gas-phase dissociative electron attachment e⁻ + BBr3(PMe3) → BBr2(PMe3)⁻ + Br; ωB97M-V//ωB97X-D3(BJ) (remark: not checked against measurements); thermochemical threshold energy at 0 K: 3.45 eV
amorphous In-Zn mixed oxide with a molar In-to-Zn ratio of 1:1, In atom (bonded to 5 O at 2.07 to 2.33 Å), defect-free, melt-quenched sample 3; LAK on r2SCAN geometries (remark: such values missed their lab check, which had only other elements; a learned potential made the glass); quadrupole coupling C_Q of ¹¹⁵In: 236 MHz
the reaction H2* + F* → HF* + H* on Ru(0001) precovered with 5.9 I per nm², 1.02 nm² cell; RPBE//rev-vdW-DF2 (remark: not checked against measurements); reaction energy (each species adsorbed separately): 0.11 eV
wurtzite BeO, In_Be, defect charge -1, concentration 1e20 cm⁻³, carrier-phonon scattering not included; HSE06 (partly with r2SCAN force constants) + T-matrix and Boltzmann transport (remark: the same calculation in r2SCAN missed its lab check on dopants that give free carriers; from a small supercell, whose images affect the defect strongly); mean phonon-defect scattering rate from the mass change alone (3 THz): 19 ns⁻¹; mean phonon-defect scattering rate from the mass change alone (4 THz): 260 ns⁻¹; mean phonon-defect scattering rate from the mass change alone (6 THz): 160 ns⁻¹; mean phonon-defect scattering rate from the mass change alone (8 THz): 62 ns⁻¹; mean phonon-defect scattering rate from the mass change alone (12 THz): 49 ns⁻¹; mean phonon-defect scattering rate from the mass change alone (16 THz): 69 ns⁻¹
gas-phase reaction P(OiPr)3 + NH3 → P(NH2)(OiPr)2 + iPrOH; transition-state theory on ωB97M-V//PBE0-D3(BJ) (remark: not checked against measurements; the barrier from the reactants' complex may be much higher); log10 of the rate per molecule in s⁻¹ under 100 Pa of the co-reactant (200 °C): -21.8; log10 of the rate per molecule in s⁻¹ under 100 Pa of the co-reactant (300 °C): -17.7; log10 of the rate per molecule in s⁻¹ under 100 Pa of the co-reactant (400 °C): -14.7
pyridine adsorbed on TiN(111), with a full layer of O in the places of the next N, and H on one O in three, molecularly adsorbed at 1.08 per nm²; r2SCAN+rVV10 (remark: an idealized termination); net Bader charge on the adsorbate: 0.07 e; work function change on adsorption: -0.63 eV
cubic Si (space group Fd-3m), (111) cleavage with Li occupying interstitial sites on the fracture plane, 1.95 Li atoms/nm² (1 per 4 primitive in-plane cells), charge-neutral supercell, cleavage plane between atomic layers 2.36 Å apart, Li in the crystal prior to cleavage; r²SCAN; Bader charge of Li: 0.85 e; shortest Li-Si distance: 2.427 Å; expansion normal to the sheet: 0.03 Å
gaseous GeHMeCl2, name: dichloro(methyl)germane; ωB97X-D3(BJ); smallest Cl-Ge-H angle: 107 degrees; largest Cl-Ge-H angle: 108 degrees
bare Mo(110), ordered monolayer of the carboxylic acid C3H6O2 (R-COOH → RCOO* + ½ H2, R = ethyl), 3.58 molecules per nm², 1 per cell; rev-vdW-DF2 (remark: this kind of calculation missed its lab check; a carboxylate has bent over, and binds through its carbon too); monolayer thickness (from the uncoated surface's top atom to the molecules', not counting H): 3.6 Å
an isolated pair of neutral H and Co atoms, lowest electronic state found, head-on collision, by centre-of-mass energy; scalar-relativistic Hartree-Fock (remark: not checked against measurements); distance of closest approach (at 3000 eV): 0.0767 Å
orthorhombic LaMg₂Ni (space group Cmcm), r²SCAN geometry, a < c < b setting; GGA-PBEsol; mean Fermi velocity: 3.86 ×10⁵ m/s
F on O's site in amorphous InGaZnO4 (cooled at 3 K/ps), at an O site originally bonded to Zn at 1.99 Å, In at 2.03 Å, In at 2.05 Å; HSE (remark: a learned potential made the glass; not checked against measurements; one site in one model); reaction energy of filling the O vacancy (negative if favourable) (from ½F2, charge 0 when empty and +1 when filled, Fermi level at the conduction band minimum): -3.73 eV; reaction energy of filling the O vacancy (negative if favourable) (from ½F2, charge +2 when empty and +1 when filled, Fermi level at the conduction band minimum): -4.62 eV
amorphous Ga-Zn oxide (Ga:Zn = 1:2), Ga atom (bonded to 4 O; 3.98 Å from the defect) at an O vacancy (charge 0; the missing O was bonded to 1 Ga and 2 Zn; nearest metals Ga at 1.5 Å, Zn at 1.6 Å, Zn at 2.0 Å, Ga at 3.1 Å and Zn at 3.6 Å); HSE06 on r2SCAN geometries (remark: such values missed their lab check; a learned potential made the glass; the sign means little, as η is near 1); quadrupole coupling C_Q of ⁷¹Ga: -20.8 MHz
amorphous Ta₂O₅ film surface with an areal OH density of 4.7/nm², HfCl4 adsorbed on a full inhibitor layer of acetic acid (bound by AcOH + OH* → C2H3O2* + H2O; 3.9 per nm²), A = 1.27 nm² per cell; transition-state theory on optB88-vdW//r2SCAN+rVV10 (remark: not checked against measurements; one patch of a glass that a learned potential made; the slab has a lower form; with estimated vibrations); Arrhenius activation energy of molecular desorption (250 °C): 1.82 eV; log10 of the rate constant of molecular desorption in s⁻¹ (150 °C): -4.6; log10 of the rate constant of molecular desorption in s⁻¹ (250 °C): -0.5; log10 of the rate constant of molecular desorption in s⁻¹ (350 °C): 2.3
gaseous Pt(C2H4)(CO)2⁻, doublet, anion of: dicarbonyl(ethylene)platinum; ωB97X-D3(BJ); zero-point energy: 1.866 eV
gas-phase electron-impact dissociative ionization e + POF₂ → PF₂⁺ + O + 2e; r2SCAN-D4//ωB97X-D3(BJ) (remark: not checked against measurements); thermochemical threshold energy at 0 K: 14.35 eV
antiferrodistortive SrTiO₃, Va_Ti–Va_O, charge -1, spin 1/2, on the O site with 4 Sr and 2 Ti at a mean 2.49 Å, about C1 symmetry, nucleus: O with 2 Ti at 1.88 to 2.08 Å and 2 Sr at 2.74 to 2.75 Å, 2.32 Å from the atom with the most spin; r2SCAN on HSE06 geometries (remark: this charge is never the stable one; some of the distortion may be the host's own); quadrupole coupling eQVzz/h of ¹⁷O: -3.41 MHz; net spin on the atom (in its Voronoi cell): 0.260 electrons
gas-phase dissociative electron attachment e⁻ + Ta(NEt2)3 → Ta(NEt2)2⁻ + NEt2; B2GP-PLYP-D3(BJ)//ωB97X-D3(BJ) (remark: not checked against measurements; a ground state's spin is unsure; spin-contaminated); thermochemical threshold energy at 0 K: 3.90 eV
wurtzite Al0.83Sc0.17N with Y on 4.17% of the cation sites, stress-free, one quasi-random Al38Sc8Y2N48 cell, single domain; DFT-LDA (remark: not checked against measurements); piezoelectric constant e33: 2.16 C/m²; piezoelectric constant e31: -0.75 C/m²; piezoelectric constant e15: -0.35 C/m²; piezoelectric constant e31,f of a clamped film: -1.86 C/m²
tetragonal Hf₀.₅Zr₀.₅O₂ in P42/nmc with Si at 3.12% of the cation sites and uncompensated O vacancies at 3.12% of the O sites, 0 GPa, Zr₁₆Hf₁₅SiO₆₂ quasirandom supercell, single configuration; DFT-LDA (remark: the same calculation in r2SCAN+rVV10 missed its lab check); mean static permittivity (at fixed strain): 38.1; lowest principal static permittivity (at fixed strain): 23.6; middle principal static permittivity (at fixed strain): 44.6; highest principal static permittivity (at fixed strain): 46.2
Al5 cluster adsorbed on monolayer MoS₂, non-reacted adsorption configuration; rev-vdW-DF2 (remark: the same calculation in r2SCAN+rVV10 missed its lab check; a larger cell may hold a lower, longer shape); energy of the heaped or upright form less the flat-lying form: 0.05 eV
amorphous Al2O3 with 7.2 OH per nm², Mo(CO)6 adsorbed on a full inhibitor layer of butyltrihydroxysilane (bound by Si(nBu)(OH)3 + OH* → SiC4H11O3* + H2O; 3.6 per nm²), less one molecule per cell,, 1.11 nm² cell; r2SCAN+rVV10 (remark: not checked against measurements; one patch of a glass that a learned potential made; the reference layer relaxed to a lower form; the slab has a lower form); molecular adsorption energy (negative if bound): -0.72 eV
polar orthorhombic (Pca21) HfO2 with Nd on 6.25% of the cation sites and compensating vacancies on 1.56% of the O sites, (111) film at 0% biaxial strain, one quasi-random Hf30Nd2O63 cell, single domain, axis 1 the long one and 3 along the polarization as counted from fluorite; r2SCAN+rVV10 (remark: not checked against measurements); elastic constant C11: 376 GPa; elastic constant C22: 385 GPa; elastic constant C33: 381 GPa; elastic constant C23: 127 GPa; elastic constant C13: 114 GPa; elastic constant C12: 146 GPa
CCHCH2CH(O)CHC adsorbed on W(110); rev-vdW-DF2; net Bader charge on the adsorbate: -2.66 e; work function change on adsorption (one adsorbate per 1.14 nm²): -0.56 eV; highest harmonic wavenumber of the adsorbate: 3005 cm-1
PhSH adsorbed on bare β-Mo2N(001), molecularly adsorbed at 0.69 per nm²; rev-vdW-DF2 (remark: the surface is metastable, as it has a lower form; at best metastable, as a reacted form is lower in r2SCAN+rVV10); shortest bond from adsorbate C to surface Mo: 2.20 Å
the gas-phase dissociative electron attachment e⁻ + SiBr(NMe2) → Si(NMe2)⁻ + Br; PBE0-D3(BJ)//ωB97X-D3(BJ) (remark: not checked against measurements; a ground state's spin is unsure); thermochemical threshold energy at 0 K: 3.56 eV
Y-substituted wurtzite Al₀.₈₃Sc₀.₁₇N (16.7% cation-site substitution), 0 GPa, Al₃₂Sc₈Y₈N₄₈ quasirandom supercell, single configuration; DFT-LDA (remark: the same calculation in r2SCAN+rVV10 missed its lab check); electromechanical coupling kt²: 19.8 %
AlMe3 adsorbed on AlN(0001), with three F for every four top Al atoms, molecularly adsorbed at 1.00 per nm²; ωB97M-V//r2SCAN+rVV10 (remark: not checked against measurements; the slab has an unscreened polarization field; a bond of the surface opens); adsorption energy (against half a free Al2Me6 molecule): -2.73 eV
Ge(100)-(2×1):H with one H bonded to each Ge of every dimer, band of the Ge-H stretch of GeH bonded to three Ge (2 modes per cell) at the reacting site before the step Ge-H* + HfCl4 → Ge-HfCl3* + HCl, in-plane cell area of 1.3 nm²; GGA-PBEsol; mean length of the stretching bonds: 1.549 Å
wz-AlN:Li,Hf with 4.17% Li and 8.33% Hf as percentages of all cation sites, 0 GPa, Al₄₂Hf₄Li₂N₄₈ quasirandom supercell, single configuration; r²SCAN (remark: not checked against measurements); lattice constant a: 3.156 Å; lattice constant c: 5.007 Å
NiSi(111), Ni/Si-terminated: Si₂H₆* → 2 SiH₃*; rev-vdW-DF2 (remark: this method missed its lab check); activation barrier from the adsorbed reactant: 0.53 eV; energy of the transition state relative to the gas-phase reactant: 0.08 eV
N-doped SiGe (F-43m, 7.3×10²⁰ cm⁻³, 3.12% of Ge sites substituted), ordered alloy host, periodically repeated neutral impurities of 3m point symmetry, r2SCAN lattice of the dopant-free host, spin-orbit coupling not included; r²SCAN (remark: not checked against measurements); shift on doping of the lowest level into which the valence band edge splits (minority spin): -0.079 eV; spectral weight of the lowest level into which the valence band edge splits (minority spin): 60 %; shift on doping of the second-lowest level into which the valence band edge splits (minority spin): -0.037 eV; spectral weight of the second-lowest level into which the valence band edge splits (minority spin): 26 %